{"compound": "PbH2GeO4", "space_group": "I-42d", "method": "DFT (PBEsol)", "hole effective mass (harmonic mean over directions) [mₑ]": 1.916}
{"compound": "KLaTi2O6", "space_group": "Amm2", "system": "+1.2% shear strain between [001] and [100]", "method": "DFT (PBE)", "remark": "doubtful", "hole effective mass (harmonic mean over directions) [mₑ]": 1.287}
{"compound": "GeSi7C8", "space_group": "P3m1", "method": "DFT (PBE)", "hole effective mass (harmonic mean over directions) [mₑ]": 0.622}
{"compound": "GaAl2Sb2As", "space_group": "Imm2", "method": "DFT-LDA", "hole effective mass (harmonic mean over directions) [mₑ]": 0.123}
{"compound": "LiCaHGeO4", "space_group": "P21", "system": "in the LiCaHSiO4 lattice", "method": "rSCAN", "hole effective mass (harmonic mean over directions) [mₑ]": 1.753}
{"compound": "ordered In0.6Ga0.4P", "space_group": "R3m", "method": "r2SCAN+D3(BJ)", "hole effective mass (harmonic mean over directions) [mₑ]": 0.205}
{"compound": "InAlO3", "space_group": "R-3", "method": "DFT (PBEsol)", "hole effective mass (harmonic mean over directions) [mₑ]": 2.035}
{"compound": "Al4Te2SeS", "space_group": "P3m1", "system": "in the Ga4Te2SeS lattice", "method": "DFT-LDA", "hole effective mass (harmonic mean over directions) [mₑ]": 0.296}
{"compound": "LuYAl2O6", "space_group": "P4/mmm", "method": "AM05", "hole effective mass (harmonic mean over directions) [mₑ]": 0.742}
{"compound": "Ti2N2O", "space_group": "Cmc21", "system": "+2% [100] uniaxial strain, lateral dimensions fixed", "method": "DFT (PBEsol)", "remark": "doubtful", "hole effective mass (harmonic mean over directions) [mₑ]": 1.804}
{"compound": "cubic perovskite RbZnF3", "system": "biaxially strained by +2% in the (110) plane, cell otherwise fixed", "method": "DFT (PBEsol)", "remark": "doubtful", "hole effective mass (harmonic mean over directions) [mₑ]": 1.259}
{"compound": "PbSnSSe", "space_group": "Amm2", "method": "vdW-DF-C09", "hole effective mass (harmonic mean over directions) [mₑ]": 0.124}